PbInClI₂ (space group Cmcm, no. 63), free-standing 2D crystal, 1 layer by N12-SX -> ionization energy 5.77 eV
SrPdTe (space group I41md), (110) surface, 9.4 Å film by DFT (r2SCAN) -> ionization energy 3.75 eV